At the r²SCAN level, GeHfSc [P4/nmm] shows a bulk modulus of 101 GPa.
At the r2SCAN+rVV10 level, B6CrO12 [R-3] shows a formation energy of -2.21 eV per atom.
According to r2SCAN+rVV10, F5Mo2O4Rb(010) surface [Imm2] has a semilocal ionisation energy of 9.19 eV and a semilocal electron affinity of 5.81 eV.
At the r²SCAN level, Sc3Hf2N [R-3m] (remark: the magnetic order is undecided) shows a largest atomic moment of 0.42 μB, a magnetisation of 0.09 T, a size of the spin polarisation at Fermi level of 0.00 % and a lead of parallel spins over the best other order of 0.0 meV per magnetic atom.
At the r2SCAN+rVV10 level, BaLa7As6SeS [Pmmm] shows a bulk modulus of 68 GPa.
According to r2SCANh, Ge15O32Te [C2] has a theoretical band gap of 2.24 eV.
At the r2SCAN+rVV10 level, Ca3MgSnTe5 [Imm2] shows a volume of 30.9 Å³ per atom.
According to r²SCAN, BNTa2 [Cmcm] has a density of 14.73 g/cm³, an energy above competing phases of 101 meV/atom, a cohesive energy of 7.74 eV/atom and a states at Fermi level of 0.23 per eV per atom.
At the HSE06 level, B3Be2Cu3Te8 [P-4] shows a theoretical band gap of 1.77 eV.
At the r²SCAN level, GeSi4Th3 [Amm2] shows a bulk modulus of 98 GPa.
According to r2SCAN+rVV10, CaH3Li [P63/mmc] has a shear modulus of 29 GPa and a Young's modulus of 70 GPa.
At the r²SCAN level, Cu3ScAl2O6 [P63/mcm] shows a density of 4.94 g/cm³ and a cohesive energy of 5.68 eV/atom.